r2SCAN run on AlCoAcLaO6 (R3), (2-1-13) surface plane, spin-paired calculation finished: surface energy γ = 1.8 J m⁻²